optB86b-vdW on r²SCAN geometries predicts that silicon vacancy diffusion in cobalt disilicide (CoSi2) (Fm-3m, cubic) (self-diffusion, rich limits set by the pure elements or spontaneous vacancies, ignoring other compounds) (remark: the same calculation in r2SCAN missed its lab check; an upper bound; diffusion in real samples may be far faster) has a Q with thermal equilibrium vacancies (Co-rich limit) of 3.23 eV and a Q with thermal equilibrium vacancies (Si-rich limit) of 3.90 eV. PBEsol on r²SCAN+rVV10 geometries predicts that a shorted capacitor of polar (Pca21) Hf0.5Zr0.5O2 (111) between Ru(0001) electrodes (6 cation planes thick, ordered alloy, hcp Ru strained to fit the film, abrupt single-domain model, polarization counted from cubic fluorite, with 1/2 F added for each outermost cation at its top interface, polarized toward the top interface) (remark: the same calculation in HSE06 missed its lab check) has an n-type Schottky barrier with polarisation pointing away from the interface of 1.61 eV, an electron barrier height for polarization directed toward the interface of 1.84 eV, a hole Schottky barrier height with polarization pointing away from the interface of 2.46 eV and a hole injection barrier at the electrode to which the polarization points of 2.23 eV. LC-ωPBE-D3(BJ)/SMD//B3LYP-D4 gives Si–O bond cleavage by aqueous HF2⁻ in the low-k organosilicate cluster model Si(CH3)2(OH)-OSi(OH)3 (3 further explicit waters, etchant at 1 mol/L, direct path with no adduct) (remark: this method missed its lab check; a lower path may exist) a Gibbs energy of activation at 25 °C taken as the largest increase from the reactants or any preceding minimum of 89.0 kJ/mol and a log10(k_Eyring/s⁻¹) per bond at 25 °C with 1 mol/L etchant of -2.8. DFT (PBEsol) gives the A step (close-packed, with a square microfacet) on the (111) surface of nickel disilicide (NiSi2) (fluorite structure, unreconstructed, terrace ending in a whole Si-Ni-Si layer, one layer high, from the vicinal (335) surface with terraces 12.1 Å wide, second lowest-energy edge termination in PBEsol at midway chemical potentials, whose least coordinated atom is Si with 5 neighbours, with 1 more Si atom per period than the crystal and its terraces would have, mean over the Ni atoms with 7 neighbours within 2.80 Å) an outward displacement from the bulk position normal to the vicinal surface of -0.04 Å, an average change from bulk in the lengths of bonds to neighboring atoms of -0.7 % and a centre of the occupied d band (ε_d − E_F) of -3.27 eV.